Computed values

formula; symmetry; system; functional; result
Zr4CoAg; P4/mmm; -; HSE; "DOS near E_F (about ±0.2 eV) 0.410 states/eV per atom; spin polarization near E_F -23.15 %; highest spin moment of any atom 1.700 μ_B"
Fe₂P₂O₇; -; (010) slab, ≈12 Å thick, Fe → Co substitution at the outermost Fe sites; HSE; theoretical band-gap energy 2.34 eV